Calculated properties

ZnRh<sub>4</sub>Sc<sub>3</sub> (R-3m) / PET-OMat-S (machine-learned potential) / stiffness matrix element C44: 55.69 GPa / Poisson's ratio ν<sub>H</sub> in the Hill approximation: 0.316 / v<sub>L</sub> (polycrystal): 5.248 km/s / shear sound speed (polycrystalline): 2.720 km/s / θ<sub>D</sub> from elastic constants: 359.8 K
SnCdO<sub>3</sub> (R-3c) / DFT-LDA / conduction-band effective mass: 0.13 mₑ
PtMoHf<sub>2</sub> (P4/mmm) / optB88-vdW / stiffness matrix element C13: 114.8 GPa / stiffness matrix element C33: 285.9 GPa / stiffness matrix element C44: 58.43 GPa / Poisson's ratio ν<sub>H</sub> in the Hill approximation: 0.333 / v<sub>L</sub> (polycrystal): 4.215 km/s / shear sound speed (polycrystalline): 2.108 km/s
C4H4Cl2 (P-1), at 4.5 GPa / r2SCAN+D3(BJ) (remark: doubtful) / m<sub>h</sub>* (harmonic average over directions): 1.777 mₑ
GaNi<sub>2</sub>Y (P6<sub>3</sub>/mmc) / BEEF-vdW / D(E) averaged from about 0.2 eV below to about 0.2 eV above E<sub>F</sub>: 0.598 states/eV per atom
Ti3IrPd2Ge2Si (Amm2) / MS-B86bl / atomic volume: 15 Å^3/atom
Co<sub>2</sub>TaB<sub>4</sub> (Immm) / r2SCAN meta-GGA / θ<sub>D</sub> from elastic constants: 761.7 K
InZn<sub>2</sub>Y<sub>2</sub> (P4/mbm) / PET-OMAD-S (machine-learned potential) / G<sub>H</sub>: 35.76 GPa / Hill Young's modulus E<sub>H</sub>: 90.79 GPa / stiffness matrix element C11: 110.2 GPa / stiffness matrix element C12: 32.06 GPa / stiffness matrix element C13: 54.25 GPa / stiffness matrix element C33: 88.90 GPa
IrCuMo<sub>4</sub>WTa (Pmm2) / DFT (PBEsol) / formation energy per atom: 0.0 eV per atom
NaRhS2 (R-3m) / HLE17 / conduction-band effective mass: 0.47 mₑ
Ba3SeO6 (R-3) / AM05 (remark: doubtful: it includes the strain energy of another functional's geometry) / formation energy per atom: -2.0 eV per atom
CuBS<sub>2</sub> (P2<sub>1</sub>), +1.5% [001] uniaxial strain, lateral dimensions fixed / v2-sregTM (remark: doubtful) / conduction-band effective mass: 1.04 mₑ
Ag<sub>3</sub>Y<sub>2</sub>LaMg<sub>3</sub> (Amm2) / DFT (PBEsol) / lattice constant a: 3.985 Å / length of lattice vector b: 13.55 Å / cell length c: 7.847 Å / density: 5.592 g/cm³ / average nearest-neighbor distance ⟨d<sub>NN</sub>⟩: 2.905 Å
In<sub>5</sub>As<sub>3</sub>S<sub>3</sub> (Pmm2) / B1WC / theoretical lowest direct bandgap: 1.077 eV / optical transition energy (median): 4.992 eV
SnCuLa<sub>3</sub>Se<sub>7</sub> (P6<sub>3</sub>) / CAM-B3LYP / theoretical band gap E<sub>g</sub>: 5.0 eV
BiSnInAg<sub>3</sub> (R3) / r2SCAN meta-GGA / atomic volume: 23 Å^3/atom